Computed values

Task: estimate the PBEsol result for AcInOTe2 (P4/nmm).
Answer: E_form -1.59 eV per atom